DFT results

ZnMg$_{5}$O$_{6}$ (C2/m), uniaxially strained by -3.6% along [100], zero transverse strain; PBEsol; electron effective mass m* 0.34 mₑ
LuRbPI (R3m), 4 GPa; revPBE; electron effective mass m* 0.83 mₑ
BiGaO3 (P63/mmc); WC; electron effective mass m* 0.30 mₑ
SnMg$_{2}$GeO$_{6}$ (R3); WC; electron effective mass m* 0.31 mₑ
rhombohedral perovskite AlLaO$_{3}$, uniaxially strained by +0.75% along [11-20]; PBEsol; electron effective mass m* 0.66 mₑ
Hf$_{8}$O$_{13}$ (R-3), (10-10) in-plane biaxial strain of -0.8%; PBEsol (remark: doubtful); electron effective mass m* 0.62 mₑ
Ta$_{2}$LuYO$_{8}$ (C2), (001) in-plane biaxial strain of -2.4%; PBE; electron effective mass m* 1.48 mₑ
GeTe, freestanding sheet; rev-vdW-DF2 (remark: doubtful); electron effective mass m* 0.12 mₑ
Bi3AlO6 (R3); mBJ; electron effective mass m* 1.93 mₑ
TiPbSr$_{2}$O$_{6}$ (Amm2); PBEsol (remark: doubtful); electron effective mass m* 0.75 mₑ
SnSi$_{5}$Ge$_{6}$ (Pm), uniaxially strained by -0.8% along [100]; PBE (remark: doubtful); electron effective mass m* 0.14 mₑ
TiGeSiO6 (P2), -3% biaxial strain in the (001) plane; r2SCAN (remark: doubtful); electron effective mass m* 3.15 mₑ
Zn$_{2}$Mg$_{2}$TeSe$_{3}$ (Fmm2); PBE; electron effective mass m* 0.14 mₑ
Hf$_{2}$ScNaO$_{6}$ (I-42m), 4 GPa; GLLB-SC (remark: doubtful); electron effective mass m* 4.84 mₑ
MoWS$_{3}$Te (P3m1), (0001) in-plane biaxial strain of -3%; PBE+D3(BJ); electron effective mass m* 0.47 mₑ
Ga$_{3}$InP$_{4}$ (R3m); RPBE; electron effective mass m* 0.09 mₑ
LiNaB$_{2}$O$_{4}$ (I-4); SCAN; electron effective mass m* 0.64 mₑ
Ga2SeS, sheet, +0.5% biaxial strain in its plane; LDA (remark: doubtful); electron effective mass m* 0.18 mₑ
Al$_{3}$As$_{3}$N$_{8}$ (Pm); rev-vdW-DF2; electron effective mass m* 0.34 mₑ
NaLi$_{4}$F$_{5}$ (I4/mmm), sheared by +3.38% between the [001] and [100] axes; PBE+D4; electron effective mass m* 0.83 mₑ
SnSi$_{5}$C$_{6}$ (R3), (0001) in-plane biaxial strain of -1.6%; PBE+D3(BJ); electron effective mass m* 0.36 mₑ
Zn$_{8}$S$_{5}$Se$_{3}$ (P3m1), (0001) in-plane biaxial strain of +2%; GLLB-SC; electron effective mass m* 0.17 mₑ
HfAl$_{2}$MgO$_{6}$ (R32); LDA; electron effective mass m* 0.50 mₑ
GeSi$_{2}$N$_{4}$ (P2$_{1}$/m), (001) in-plane biaxial strain of -3%; GFN1-xTB (tight binding); electron effective mass m* 0.89 mₑ
GeSi$_{3}$O$_{8}$ (Immm); AM05; electron effective mass m* 0.40 mₑ
sulvanite-type Cu3TaSe4 (P-43m); LDA; electron effective mass m* 1.03 mₑ
Sn2AsF (Pmn21); rev-vdW-DF2; electron effective mass m* 0.22 mₑ
ZrCl$_{4}$ (P2/c), sheared by +2.4% between the [001] and [010] axes; LDA; electron effective mass m* 2.21 mₑ
ScY$_{2}$BN$_{4}$ (Cm); PBE; electron effective mass m* 0.47 mₑ
HfMgO$_{3}$ (P4mm); LDA; electron effective mass m* 0.39 mₑ
AlGaN$_{2}$ (P3m1), (0001) in-plane biaxial strain of +1%; r2SCAN; electron effective mass m* 0.24 mₑ
CdCs$_{3}$Br$_{5}$ (I4/mcm); PBEsol; electron effective mass m* 0.43 mₑ